Within hybrid DFT (HSE06), trigonal RbCuCo<sub>2</sub>Br<sub>8</sub> (P-3) is found to have a calculated min. direct gap of 0.57 eV. monoclinic Cs<sub>2</sub>GeSe<sub>4</sub> (C2/m) was studied in r2SCAN+rVV10 shifted to the HSE06 gap, where its long-wavelength index of refraction equals 2.18, its electronic part of the relative permittivity (ε<sub>el</sub>) equals 4.76, its index of refraction at 589 nm equals 2.34, its Δn (long-wavelength limit) equals 0.279, its optical birefringence at 589 nm equals 0.331 and its photon energy hν at the 1 per micron onset of direct absorption equals 2.71 eV. Within r2SCAN+rVV10, K4OIBr (I4mm) is found to have a hole effective mass m<sub>h</sub>* in the (001) plane of 1.3 m_e. Within DFT (r2SCAN), tetragonal Ca<sub>2</sub>Ir<sub>3</sub>AlSi<sub>4</sub> (P-4m2) is found to have a position of the reflectivity dip of 430 nm and a minimum reflectance of the dip of 38 %. orthorhombic Eu<sub>5</sub>In<sub>2</sub>Sb<sub>6</sub> (Pbam) was studied in r2SCAN+rVV10, where its R(450 nm) equals 43 %, its R(550 nm) equals 40 %, its R(633 nm) equals 37 % and its R(650 nm) equals 37 %. Within DFT (r2SCAN), MgIrGa (P-6m2) is found to have a lightness in the CIE L*a*b* color space of 77, a color coordinate a* of -1, a colour coordinate b* of -3 and a CIELAB chroma C* of 3. Ba4Sm2Cu2O9 (P-4n2) was studied in r2SCAN+U, where its maximum sphere-projected spin moment m<sub>s</sub> without 4f moments equals 0.58 Bohr magnetons and its stabilization energy of the best altermagnetic state over the best competing magnetic state equals -113 meV per magnetic atom. Within DFT (r2SCAN), monoclinic Y<sub>8</sub>IrGa<sub>2</sub> (C2/m) is found to have an Y 4d PDOS per atom integrated over occupied states of 2.0, a centre of gravity of the occupied Y 4d states with respect to the Fermi energy of -1.45 eV, an Ir 5d PDOS per atom integrated over occupied states of 8.1, a centre of gravity of the occupied Ir 5d states with respect to the Fermi energy of -2.84 eV, a Ga 4s PDOS per atom integrated over occupied states of 1.2 and a centre of gravity of the occupied Ga 4s states with respect to the Fermi energy of -6.27 eV. Tl9ScTe6 (I4/m) was studied in r2SCAN+rVV10, where its minimum scandium–tellurium bond distance d<sub>min</sub> equals 2.96 angstrom and its minimum thallium–tellurium bond distance d<sub>min</sub> equals 3.16 angstrom. Within DFT (r2SCAN), cubic LiEu<sub>4</sub>B<sub>3</sub>N<sub>6</sub> (Im-3m) is found to have a second-order elastic constant C<sub>11</sub> of 135 GPa, a second-order elastic constant C<sub>12</sub> of 56.0 GPa and a second-order elastic constant C<sub>44</sub> of 44.0 GPa. tetragonal TiNi<sub>12</sub>Ge<sub>3</sub> (P4/mmm) was studied in DFT (r2SCAN), where its electronic DOS at the Fermi energy equals 0.48 per eV per atom. triclinic CdCON<sub>2</sub>H<sub>4</sub>Cl<sub>2</sub> (P-1) was studied in r2SCAN+rVV10 shifted to the HSE06 gap, where its refractive index at 589 nm in a direction 34° from the a axis equals 1.67, its refractive index n for 589 nm light polarised nearly perpendicular to (010) equals 1.75 and its principal index of refraction at λ = 589 nm with vibration direction 39° from c equals 1.78. Within DFT (r2SCAN), Ca2PaH8 (Immm) is found to have a ħω_p of 0.79 eV, a root-mean-square Fermi velocity of 1.18 ×10⁵ m/s, a ρ<sub>0λ</sub> product of 138 ×10⁻¹⁶ Ω m², a minimum plasma energy ħω_p of 0.24 eV, a maximum plasma frequency of 1.06 eV and a ρλ along the most favorable axis of 66.1 ×10⁻¹⁶ Ω m². Within DFT (r2SCAN), hexagonal LaPt<sub>3</sub>Au<sub>2</sub> (P6/mmm) is found to have a B<sub>0</sub> of 166 GPa. L12 TaIr<sub>3</sub> (Pm-3m) was studied in DFT (r2SCAN), where its lightness in the CIE L*a*b* color space equals 80, its color coordinate a* equals -2, its colour coordinate b* equals -2 and its CIELAB chroma C* equals 2. Rb2FeP2O6 (C2/m) was studied in r2SCAN+U shifted to the HSE06 gap, where its photon energy hν at the 1 per micron onset of direct absorption equals 4.82 eV, its calculated energy difference ΔE (absorption onset minus band gap) equals 0.66 eV, its photon energy hν at the 10 per micron onset of direct absorption equals 5.70 eV, its direct absorption coefficient at 589 nm equals 0.00 per μm and its ideal solar conversion efficiency of a 0.5 micron thick PV cell without phonon-assisted absorption equals 0.0 %. orthorhombic Sc<sub>3</sub>Ni<sub>4</sub>As<sub>4</sub> (Immm) was studied in DFT (r2SCAN), where its lightness in the CIE L*a*b* color space equals 74, its color coordinate a* equals 2, its colour coordinate b* equals 2 and its CIELAB chroma C* equals 3. Within r2SCAN+rVV10, monoclinic La<sub>6</sub>SiTe<sub>5</sub> (C2/m) is found to have a Si-site V<sub>zz</sub> of 0.11 ×10²¹ V/m² and an EFG asymmetry parameter η at the Si site of 0.62. trigonal Pt<sub>2</sub>ZrO<sub>6</sub> (P-31m) was studied in DFT (r2SCAN), where its volume equals 11.5 Å³ per atom. Within r2SCAN+U, orthorhombic GdFeGeO<sub>5</sub> (Pbam) is found to have a magnetic moment of 0.00 μB/atom. rhombohedral AgNi<sub>6</sub>S<sub>8</sub> (R-3) was studied in DFT (r2SCAN), where its minimum nickel–sulfur bond distance d<sub>min</sub> equals 2.21 angstrom and its minimum silver–sulfur bond distance d<sub>min</sub> equals 2.43 angstrom. tetragonal CaLa<sub>2</sub>Mg<sub>3</sub> (P4/mmm) was studied in DFT (r2SCAN), where its bare Drude plasma energy equals 2.72 eV, its lowest plasmon frequency equals 10.22 eV, its plasmonic quality factor −ε<sub>1</sub>/ε<sub>2</sub> at 633 nm equals 0.41, its solar energy absorption of an opaque layer equals 38 %, its visible light transmittance of a 10 nm film equals 30 % and its width of the hyperbolic region equals 0.00 eV. RbHg3Br7 (C2/m) was studied in r2SCAN+rVV10, where its enthalpy of formation equals -0.80 eV/atom. Within r2SCAN+U, MnAuO3 (P21/m) is found to have a rate of change of the band gap with pressure of 24.9 meV/GPa, a calculated V(dE_g/dV) of -1.90 eV, a calculated V(∂E<sub>g</sub>^dir/∂V) of -1.82 eV, a logarithmic derivative of the magnetic moment with respect to volume of 0.11 and a bulk modulus of 76.3 GPa. trigonal CsHgScBr<sub>6</sub> (P312) was studied in r2SCAN+rVV10 shifted to the HSE06 gap, where its long-wavelength index of refraction equals 1.86, its electronic part of the relative permittivity (ε<sub>el</sub>) equals 3.46, its index of refraction at 589 nm equals 1.93, its Δn (long-wavelength limit) equals 0.048, its optical birefringence at 589 nm equals 0.071 and its Abbe's number equals 15. cubic Zr<sub>3</sub>Ni<sub>3</sub>Bi<sub>4</sub> (I-43d) was studied in DFT (r2SCAN), where its shear modulus G equals 55.9 GPa, its Young modulus equals 144 GPa, its Poisson's ratio (μ) equals 0.29, its ρ equals 10.6 g/cm^3, its bulk modulus equals 114 GPa and its A^U equals 0.06. Within DFT (r2SCAN), CaAl4Si2O11 (Cc) is found to have an Al 3p PDOS per atom integrated over occupied states of 0.7, a mean energy of the filled aluminum 3p states measured from the valence band edge of -4.08 eV, a Si 3p PDOS per atom integrated over occupied states of 0.9, a mean energy of the filled silicon 3p states measured from the valence band edge of -5.22 eV, an O 2p PDOS per atom integrated over occupied states of 5.2 and a mean energy of the filled oxygen 2p states measured from the valence band edge of -3.02 eV. monoclinic Na<sub>3</sub>Dy<sub>2</sub>YTe<sub>6</sub> (C2/m) was studied in r2SCAN+rVV10, where its DOS effective mass m<sub>d</sub>* of the conduction band equals 1.3 m_e, its effective density of states for electrons at T = 300 K equals 3.5e+19 cm⁻³, its E<sub>CB2</sub> − E<sub>CB1</sub> equals 0.33 eV, its hole effective mass m<sub>p</sub>* equals 0.52 m_e, its m*<sub>DOS</sub>,h equals 1.0 m_e and its hole effective density of states (Nv) at 300 K equals 2.7e+19 cm⁻³. Within DFT (r2SCAN), hexagonal V<sub>4</sub>InAlN<sub>2</sub> (P-6m2) is found to have a logarithmic derivative of the magnetic moment with respect to volume of 3.27 and a bulk modulus of 160 GPa. monoclinic NbWMo (C2/m) was studied in DFT (r2SCAN), where its Nb-4d N(E<sub>F</sub>) per eV per Nb atom equals 0.39, its W-5d N(E<sub>F</sub>) per eV per W atom equals 0.34 and its Mo-4d N(E<sub>F</sub>) per eV per Mo atom equals 0.36. Within DFT (r2SCAN), Ba2CuPO (P21/m) is found to have a minimum copper–oxygen bond distance d<sub>min</sub> of 2.07 angstrom, a minimum copper–phosphorus bond distance d<sub>min</sub> of 2.33 angstrom and a minimum barium–oxygen bond distance d<sub>min</sub> of 2.60 angstrom. rhombohedral La<sub>2</sub>Co<sub>7</sub> (R-3m) was studied in DFT (r2SCAN), where its La-5d N(E<sub>F</sub>) per eV per La atom equals 0.35, its La-4f N(E<sub>F</sub>) per eV per La atom equals 0.097 and its Co-3d N(E<sub>F</sub>) per eV per Co atom equals 0.91.